Calculated properties

According to r2SCAN, GaZnZr (space group No. 12) has a volume of 17.0 Å³ per atom.